Simulation summary

CuAgBiF8 [Cm], -1.5% uniaxial strain along [100] | r2SCAN meta-GGA | longest F bond length in the first coordination shell 2.288 Å
KSrSb [#194] | MACE-MPA-0 (machine-learned potential) | bulk modulus B 23 GPa
Ag2AuSn [#123] | DFT (PBEsol) | crystal density 12.08 g/cm^3 | mean nearest-neighbour (NN) spacing 2.915 Å | a-axis length 4.123 Å | c-axis length 4.298 Å | mean bond length between the Ag site and its 12 nearest neighbours 2.957 Å
Na2MgZnF6 [R3] | SevenNet-0 (machine-learned potential) | bulk modulus B 61 GPa